r²SCAN gives Cl6MgRbRh (space group P312) a volume of 28.3 Å³ per atom.
GGA-PBEsol gives BaSrTe2 (space group R-3m) a volume of 38.9 Å³ per atom.
MACE-MPA-0+D3(BJ) (machine-learned potential) predicts that AgGaP2S6 (space group C2) has a volume of 20.0 Å³ per atom.
r²SCAN gives Ba2NaO12Sr2Ta3 (space group Fmmm) a volume of 13.8 Å³ per atom.
GGA-PBEsol predicts that PdBiSe (space group P213) has a volume of 22.1 Å³ per atom.
PET-OMat-S (machine-learned potential) gives HRbS (space group R3m) a volume of 27.9 Å³ per atom.
PET-OMat-S (machine-learned potential) gives TaNbMo12 (space group R-3) a volume of 16.1 Å³ per atom.
r²SCAN gives GeLa3S2 (space group Immm) a volume of 27.5 Å³ per atom.
r²SCAN gives Cu4FeSe4 (space group I-42m) a volume of 19.2 Å³ per atom.
r²SCAN gives AgPdSr2 (space group P4/mmm) a volume of 27.4 Å³ per atom.
PET-OMat-S (machine-learned potential) gives SrRh2Bi2 (space group P21/m) a volume of 24.8 Å³ per atom.
optB88-vdW predicts that GaInP2 (space group P4/mmm) has a volume of 20.2 Å³ per atom.